First-principles data

Compound & System & Functional & Remark & Result \\
\hline
nonpolar o-phase (Pbcn) ZrO$_{2}$ (101) film with 12 layers of metal ions and vacuum on both sides & indices defined for lattice constants 5.0, 5.6, 5.2 Å, nothing adsorbed & r²SCAN+rVV10 & not checked against measurements & energy of the crystal that it was cut from relative to the bulk monoclinic (P21/c) phase 142.5 meV per cation \\
substitutional defect Fe_Mo in an unsupported 2H-MoSe$_{2}$ sheet one monolayer thick & - & HSE & the spin is unsure; such sites, shapes and spins missed their lab check & net spin moment (charge -2) 4 μB \\